DFT results

ordinary-density a-SiO2 from a bond-switching model, with one extra W atom, energetically preferred site of each cell, arithmetic mean over cells
functional: r2SCAN
remark: not checked against measurements; the glass is a bond-switching model
(3+/2+) thermodynamic transition level above the valence band edge: 0.58 eV
(2+/+) thermodynamic transition level above the valence band edge: 2.08 eV
(+/0) thermodynamic transition level above the valence band edge: 3.14 eV

α-quartz SiO2 (P3221), complex formed by a C substitutional on O and a Ga substitutional on Si (C_O–Ga_Si), charge-state-specific ground-state geometry
functional: HSE06
remark: not checked against measurements
(0/-) thermodynamic transition level above the valence band edge: 4.01 eV
∂(ε(0/-1) − E_VBM)/∂P: 187 meV/GPa
linear pressure coefficient of E_CBM − ε(0/-1): -82 meV/GPa